Simulation summary

[LAK with a full core hole on r2SCAN geometries] Ga-Zn-O in the amorphous phase (Ga:Zn at. ratio 1:1), O atom (neighbours Ga at 1.93 Å (which has 4 O), Zn at 1.94 Å (4 O), Ga at 2.00 Å (3 O), Zn at 2.07 Å (4 O); 1.7 Å from the defect) at an O vacancy (charge 0; the missing O was bonded to 2 Ga and 1 Zn; nearest metals Ga at 1.4 Å, Zn at 1.8 Å, Ga at 2.0 Å, Zn at 3.1 Å and Zn at 3.2 Å), 1 eV broadening, energy scale calibrated to ZnO's measured peak (remark: such values missed their lab check; a learned potential made the glass): O K-edge XANES onset energy at σ = 0.25 Mb = 532.30 eV, O K-edge absorption centroid position in the 528–548 eV window = 538.94 eV, 1st peak energy in O K-XANES (of 3 peaks) = 533.5 eV, energy position of oxygen K-edge XANES peak 2 of 3 = 536.4 eV, energy of the 3rd of 3 absorption maxima at the oxygen K edge = 542.0 eV